DFT results

When the O(As)–Si(As) complex in zincblende GaAs (charge -1, spin 1/2, about C1 symmetry, nucleus: As with 4 Ga at 2.44 to 2.46 Å, 2.46 Å from the atom with the most spin) is calculated with r2SCAN on HSE06 geometries (remark: this charge is never the stable one), the CQ(⁷⁵As) is -29.1 MHz and the local spin population from Voronoi analysis is 0.054 electrons.
When an ordered monolayer of the phosphonic acid C2H7O3P (R-PO(OH)2 → RPO3H* + H*, R = ethyl, H* on a surface anion) on rutile SnO₂, clean (110) surface (2.33 molecules per nm², 1 per cell) is calculated with rev-vdW-DF2 (remark: sensitive to the slab's thickness; protons moved, so the layer isn't quite the equation's product), the ⟨N_bonds⟩ (molecule–surface) is 2 per molecule and the average O–Sn bond length (molecule–surface) is 2.07 Å.
We ran HSE06 hybrid DFT on the Al(Zr)–Cl(O) complex in monoclinic ZrO₂ (charge -1, spin 1/2, on the O site with 3 Zr at a mean 2.09 Å, about C1 symmetry, nucleus: Zr with 7 O at 2.05 to 2.30 Å, 3.29 Å from the atom with the most spin) (remark: hardly checked against measurements for such a metal; much of the isotropic part may be the PAW potential's error; the isotropic part is numerically unsure by about 3 MHz; the orbital term is left out, and may be large; the isotropic part lacks core polarization) and found that its ⁹¹Zr Fermi contact term A_iso is 8.90 MHz.
We ran DD-r2SCAN on the Al(Ga)–v(Ga) complex in wurtzite GaN (net spin 1 μB at charge -2 and 0 μB at charge -3) and found that its configuration coordinate displacement ΔQ for the -2/-3 transition is 1.64 amu^½ Å and its maximum ionic displacement between the -2 and -3 charge states is 0.10 Å.
We ran r2SCAN meta-GGA on the recoil ejection of H2O from the surface of SiO₂(0001) (α-quartz) with 9.7 geminal silanols/nm², post-modified with 4.2 HCl/nm² (kick along the outward normal to the group H2O as a whole, which has 1 O-Si bond to the surface and whose O lies 3.30 Å below the highest atom, 1.44 nm² cell at 0 K) and found that its pre-kick O-Si surface-attachment bond length is 1.69 Å, its average length of the O-H bonds within the group before the kick is 1.04 Å, its initial net Bader charge of the group is -0.11 e, its Bader effective charge of the struck oxygen atom before momentum transfer is -1.48 e and its average net atomic charge (Bader) per Si atom bonded to it before the recoil is applied is 3.23 e.
When an O atom (bonded to 2 In and 2 Zn; 3.48 Å from the defect) at interstitial H (charge +1; as a hydroxyl; nearest metals Zn at 2.5 Å, In at 2.6 Å, In at 2.7 Å, In at 3.1 Å and Zn at 3.1 Å) in amorphous indium-zinc oxide (2:1 In:Zn) is calculated with LAK on r2SCAN geometries (remark: such values missed their lab check; a learned potential made the glass; includes a lasting rearrangement of the glass), the ¹⁷O quadrupolar coupling constant C_Q is 2.45 MHz.
When F_i near the a-Al₂O₃/a-InGaZnO₄ interface (6.3 Å into the amorphous InGaZnO4 from interface 2, bonded to 2 In at charge +1, bonded to 2 In + 1 Zn at charge -1) is calculated with HSE06 hybrid DFT (remark: one site in one model; a metastable level; includes a wider rearrangement of the stack; the defect moves or rebonds away from this site; not converged with the cell's size; its depth differs with its charge; this method missed its lab check), the trap energy ET − EV for the 0/-1 transition, with respect to the a-InGaZnO₄ valence band is 0.78 eV, the EC − Et (0/-1, a-InGaZnO₄) is 1.84 eV, the trap energy ET − EV for the 0/-1 transition, with respect to the a-Al₂O₃ valence band is 0.71 eV and the EC − Et (0/-1, a-Al₂O₃) is 4.72 eV.
When the reaction Hf(CH3O)(MeCp)2(CH3)(NH2)* → Hf(CH3O)(MeCp)2(NH2)* + CH3* on Hf/N-terminated HfN(100) is calculated with harmonic transition-state theory on r2SCAN+rVV10//rev-vdW-DF2 (remark: the same calculation in rev-vdW-DF2 missed its lab check on barriers; only an estimate, as no saddle converged), the log10(k1/s⁻¹), forward step, T = 200 °C is 2.7, the log10(k1/s⁻¹), forward step, T = 300 °C is 4.5, the log10(k1/s⁻¹), forward step, T = 400 °C is 5.8 and the log10 kb (s⁻¹ per site, unit coverages) at 300 °C is -7.0.